First-principles data

* ScInSe2 (space group R3m): r²SCAN+rVV10 (remark: has imaginary modes) most imaginary phonon frequency -10 cm-1
* TlSbP$_2$S$_6$ (space group No. 4): r²SCAN and r²SCAN+rVV10 electronic permittivity 6.62, ionic permittivity 10.5, refractive index 2.57, birefringence 0.191, reflectance below the gap 0.194, electronic polarisability 37.7 Å³ per formula unit